We ran r2SCAN on VIn2Ga2 [Fmmm, #69] and found that its mean interatomic distance between indium and its 2 nearest neighbouring atoms is 2.715 Å.

When ScInZnN [Cmcm, #63] is calculated with r2SCAN, the mean interatomic distance between indium and its 2 nearest neighbouring atoms is 2.812 Å.